First-principles data

| Compound | Space group | Case | Method | Remark | E_form [eV] |
|---|---|---|---|---|---|
| alpha-quartz GeO2 | P3121 | neutral O vacancy, 27-atom cell, Ge-rich | MACE-MPA-0 (machine-learned potential) | - | 1.05 |
| InGa5P5Sb | P3m1 | neutral P_Ga (site 4 of 5), 36-atom cell, from the pure elements | MS2 | doubtful: it includes the strain energy of another functional's geometry | 2.94 |
| calcite-type GaBO3 | - | neutral B_Ga, 40-atom cell, from the pure elements | PBE | - | 1.30 |
| Sb2STe2 | P1 | neutral Te_S (site 1 of 3), 30-atom cell, from the pure elements | PBE+D3(BJ) | - | 0.29 |
| Mg4ZnS5 | C2/m | neutral Vac_Mg (site 1 of 2), 30-atom cell, from the pure elements | rSCAN | doubtful: it includes the strain energy of another functional's geometry | 5.74 |
| InGaB2N4 | I-4 | neutral In_B (site 2 of 2), 32-atom cell, from the pure elements | rSCAN | doubtful: it includes the strain energy of another functional's geometry | 5.57 |
| Nb2CO | R-3m | neutral O vacancy, 28-atom cell, from the pure elements | PBEsol | - | 3.01 |
| A15 Mo3Si | Pm-3n | neutral Si vacancy, 32-atom cell, Si-rich | PBE | - | 3.44 |
| MAX-phase Mo2GaC | - | neutral N_i, 32-atom cell, from the pure elements | r2SCAN | doubtful: it includes the strain energy of another functional's geometry | 0.23 |
| Ta2W2CN3 | Cmm2 | neutral W_Ta, 32-atom cell, from the pure elements | r2SCAN | - | 2.00 |
| MgHgSeTe | P3m1 | neutral Se-on-Te antisite, 36-atom cell, from the pure elements | SevenNet-0 (machine-learned potential) | - | -0.45 |
| Ga3Al2N5 | Cm | neutral Vac_Ga (site 1 of 3), 30-atom cell, from the pure elements | r2SCAN | doubtful: it includes the strain energy of another functional's geometry | 7.37 |
| MgZnSe2 | R-3m | neutral Vac_Zn, 28-atom cell, from the pure elements | MACE-MPA-0+D3(BJ) (machine-learned potential) | - | 1.99 |
| Al2TeSe | R3m | neutral Al_i, 28-atom cell, from the pure elements | PBE+D3(BJ) | - | 1.84 |
| LiOH | - | neutral Vac_Li in a sheet, 24-atom cell, from the pure elements | PBE | - | 5.02 |
| fergusonite YNbO4 | C2/c | neutral Vac_O (3-fold site), 24-atom cell, from the pure elements | r2SCAN | - | 6.44 |
| Al3As3N8 | Pm | neutral N vacancy (site 4 of 8), 28-atom cell, from the pure elements | PBE | - | -0.15 |
| Na7Al3O8 | P-1 | neutral Al vacancy (site 3 of 3), 36-atom cell, from the pure elements | MACE-MPA-0+D3(BJ) (machine-learned potential) | - | 10.96 |
| MoReS2Te2 | Imm2 | neutral Vac_S (next to 1 Mo and 2 Re), 24-atom cell, from the pure elements | PBE | - | 3.64 |
| Ti3WAl8 | Amm2 | neutral Al_Ti (site 3 of 3), 36-atom cell, from the pure elements | r2SCAN+D3(BJ) | - | 1.63 |
| pyrite-type PdSe2 | - | neutral Se_Pd, 24-atom cell, Se-rich | PBE | - | 1.22 |
| TaWSi4 | C2/m | neutral Vac_Ta, 36-atom cell, from the pure elements | PBE | - | 4.08 |
| Co4NiSi10 | P-1 | neutral Vac_Si (site 5 of 5), 30-atom cell, from the pure elements | LDA | doubtful: it includes the strain energy of another functional's geometry | 2.78 |
| WMoN2 | P3m1 | neutral Mo-on-W antisite, 36-atom cell, from the pure elements | PET-OMat-S (machine-learned potential) | - | -0.20 |
| SnScSbTe4 | - | neutral Vac_Te (next to 3 Sb) in a sheet, 28-atom cell, from the pure elements | SevenNet-l3i5+D3(BJ) (machine-learned potential) | - | 1.12 |
| Al3InP4 | P-43m | neutral P_i, 32-atom cell, from the pure elements | MACE-MPA-0 (machine-learned potential) | - | 2.75 |
| GaSb | P3m1 | neutral Ga_Sb, 36-atom cell, Sb-rich | r2SCAN | doubtful | 1.59 |
| α-LiSiNO | - | neutral Vac_N, 32-atom cell, from the pure elements | PW91 | doubtful: it includes the strain energy of another functional's geometry | 5.46 |
| Mo4S5SeTe2 | P3m1 | neutral Te_i, 36-atom cell, from the pure elements | rev-vdW-DF2 | - | 2.36 |
| SnSiC2 | P-4m2 | neutral Si vacancy, 32-atom cell, from the pure elements | PBE | - | 7.34 |
| low-temperature Li3AsO4 | - | neutral Li_i, 32-atom cell, from the pure elements | r2SCAN+D4 | doubtful: it includes the strain energy of another functional's geometry | 1.28 |
| Al2S3 | R-3c | neutral Vac_Al, 30-atom cell, S-rich | LDA | doubtful: it includes the strain energy of another functional's geometry | 3.15 |